Simulation summary

Pd5AgSi [P4/mmm], Mg substituting for Ag, 1 in 4 by PBEsol => density of states within about 0.4 eV of the Fermi level 0.559 states/eV per atom
La3PSe2 [P-3m1] by PBEsol => density of states within about 0.4 eV of the Fermi level 0.500 states/eV per atom
Pd-Au-Al compound PdAu3Al [C2/m, No. 12] by PBEsol => density of states within about 0.4 eV of the Fermi level 0.310 states/eV per atom
scandium zirconium tin carbide ScZrSnC [P-6m2, No. 187], substitutional P on the C site (P_C), 1 in 8 by rMS-RPBEl => density of states within about 0.4 eV of the Fermi level 0.343 states/eV per atom
yttrium manganese silicide YMn2Si2 [I4/mmm, No. 139], substitutional Mo on the Mn site (Mo_Mn), 1 in 10 by LDA => density of states within about 0.4 eV of the Fermi level 0.655 states/eV per atom, spin polarisation near the Fermi level -2.57 %, net spin moment of the cell 14.87 μB, largest spin moment on one atom 1.794 μB
Hf-Co-Ga compound Hf3Co2Ga4 [P3, No. 143] by r²SCAN+rVV10 => density of states within about 0.4 eV of the Fermi level 0.468 states/eV per atom
calcium cobalt manganese germanide CaCoMnGe2 [I-4m2, No. 119] by r²SCAN+rVV10 (remark: doubtful) => density of states within about 0.4 eV of the Fermi level 0.412 states/eV per atom, spin polarisation near the Fermi level 4.83 %, largest spin moment on one atom 3.439 μB
Ta3W3Mo2 [P-1] by PBEsol => density of states within about 0.4 eV of the Fermi level 0.514 states/eV per atom